At the MS2 level, InBN2 (space group P-4m2) (+3% uniaxial strain along [001]) shows an energy relative to the unstrained cell of 9.655 meV/atom and a uniaxial stress, positive in tension of 10.75 GPa.